With DFT (r2SCAN), we obtain for interstitial Be in YZr2N3 (space group I4/mmm) a binding energy of a single interstitial Be atom of -4.14 eV, a V(host + one Be atom) − V(host) of 8.3 Å^3 and a Δμ_tot of the cell upon incorporation of a single Be atom of 0.00 μB.
Calculations on Be_i in D03 TaW3 with DFT (r2SCAN) yield a binding energy of a single interstitial Be atom of -4.02 eV, a V(host + one Be atom) − V(host) of 11.5 Å^3 and a Δμ_tot of the cell upon incorporation of a single Be atom of 0.00 μB.
Calculations on Be_i in WZ InP with r2SCAN+rVV10 (remark: may include the filling of a band) yield a binding energy of a single interstitial Be atom of -2.94 eV.
With DFT (r2SCAN), we obtain for Be_i in Hf3Ge (space group P42/n) a binding energy of a single interstitial Be atom of -0.89 eV, a V(host + one Be atom) − V(host) of 9.5 Å^3 and a Δμ_tot of the cell upon incorporation of a single Be atom of 0.00 μB.
Calculations on Be_i in Hf6N5 (space group C2/m) with DFT (r2SCAN) yield a binding energy of a single interstitial Be atom of -1.02 eV, a V(host + one Be atom) − V(host) of 7.7 Å^3 and a Δμ_tot of the cell upon incorporation of a single Be atom of 0.00 μB.
Calculations on Be_i in Hf3GaC (space group Cmcm) with DFT (r2SCAN) yield a binding energy of a single interstitial Be atom of -2.12 eV, a V(host + one Be atom) − V(host) of 8.9 Å^3 and a Δμ_tot of the cell upon incorporation of a single Be atom of 0.00 μB.
Calculations on Be_i in HfMoC2 (space group R3m) with DFT (r2SCAN) yield a binding energy of a single interstitial Be atom of -1.35 eV, a V(host + one Be atom) − V(host) of 5.2 Å^3 and a Δμ_tot of the cell upon incorporation of a single Be atom of 0.00 μB.
Calculations on Be_i in Zr2Al4C5 (space group R-3m) with DFT (r2SCAN) yield a binding energy of a single interstitial Be atom of 1.32 eV, a V(host + one Be atom) − V(host) of 1.9 Å^3 and a Δμ_tot of the cell upon incorporation of a single Be atom of 0.00 μB.
Calculations on Be_i in TaTe4 (space group P4/ncc) with r2SCAN+rVV10 yield a binding energy of a single interstitial Be atom of -1.08 eV, a V(host + one Be atom) − V(host) of 21.3 Å^3 and a Δμ_tot of the cell upon incorporation of a single Be atom of 0.00 μB.
Calculations on Be_i in W5N6 (space group P63/mcm) with DFT (r2SCAN) yield a binding energy of a single interstitial Be atom of -1.21 eV, a V(host + one Be atom) − V(host) of 2.3 Å^3 and a Δμ_tot of the cell upon incorporation of a single Be atom of 0.00 μB.
With DFT (r2SCAN), we obtain for Be_i in La2NiGa (space group P21/m) (remark: with one Ni atom pushed out of its site, with the framework broken) a binding energy of a single interstitial Be atom of -0.66 eV.
Calculations on Be_i in Ti4N5 (space group I4/m) with DFT (r2SCAN) yield a binding energy of a single interstitial Be atom of 2.04 eV, a V(host + one Be atom) − V(host) of -0.6 Å^3 and a Δμ_tot of the cell upon incorporation of a single Be atom of 0.00 μB.
Calculations on Be_i in V3Ga2C (space group P4132) with DFT (r2SCAN) yield a binding energy of a single interstitial Be atom of -2.91 eV, a V(host + one Be atom) − V(host) of 11.0 Å^3 and a Δμ_tot of the cell upon incorporation of a single Be atom of 0.00 μB.
Calculations on Be_i in delta-FeAl3Si2 (space group Pbcn) with DFT (r2SCAN) yield a binding energy of a single interstitial Be atom of -0.93 eV, a V(host + one Be atom) − V(host) of 9.2 Å^3 and a Δμ_tot of the cell upon incorporation of a single Be atom of 0.00 μB.
Calculations on interstitial Be in ZrTa2C (space group Cmmm) with DFT (r2SCAN) yield a binding energy of a single interstitial Be atom of -1.88 eV, a V(host + one Be atom) − V(host) of 10.6 Å^3 and a Δμ_tot of the cell upon incorporation of a single Be atom of 0.00 μB.
With DFT (r2SCAN), we obtain for Be_i in hexagonal Pd2Ge (space group P-62m) (remark: with the framework broken) a binding energy of a single interstitial Be atom of -0.06 eV.
Calculations on Be_i in ZrTiN (space group Pmmn) with revTPSS yield a binding energy of a single interstitial Be atom of -1.14 eV, a V(host + one Be atom) − V(host) of 9.8 Å^3 and a Δμ_tot of the cell upon incorporation of a single Be atom of 0.00 μB.
With DFT (r2SCAN), we obtain for interstitial Be in Zr5N2 (space group C2/c) a binding energy of a single interstitial Be atom of -1.03 eV, a V(host + one Be atom) − V(host) of 9.0 Å^3 and a Δμ_tot of the cell upon incorporation of a single Be atom of 0.00 μB.
Calculations on Be_i in Ti4TaN4 (space group I4/m) with DFT (r2SCAN) yield a binding energy of a single interstitial Be atom of -1.38 eV, a V(host + one Be atom) − V(host) of 6.4 Å^3 and a Δμ_tot of the cell upon incorporation of a single Be atom of 0.00 μB.
With DFT (r2SCAN), we obtain for interstitial Be in GaSi3C3N (space group Pm) a binding energy of a single interstitial Be atom of -4.78 eV, a V(host + one Be atom) − V(host) of 6.0 Å^3 and a Δμ_tot of the cell upon incorporation of a single Be atom of 0.00 μB.
With DFT (r2SCAN), we obtain for Be_i in Ca4Pd3Cu (space group Pmm2) a binding energy of a single interstitial Be atom of -1.01 eV, a V(host + one Be atom) − V(host) of 7.6 Å^3 and a Δμ_tot of the cell upon incorporation of a single Be atom of 0.00 μB.
With DFT (r2SCAN), we obtain for interstitial Be in Sc3MoN4 (space group P2/c) a binding energy of a single interstitial Be atom of -2.83 eV, a V(host + one Be atom) − V(host) of 8.4 Å^3 and a Δμ_tot of the cell upon incorporation of a single Be atom of 1.99 μB.
Calculations on Be_i in Zr3Zn2O (space group P4132) with DFT (r2SCAN) yield a binding energy of a single interstitial Be atom of -1.54 eV, a V(host + one Be atom) − V(host) of 11.5 Å^3 and a Δμ_tot of the cell upon incorporation of a single Be atom of -1.16 μB.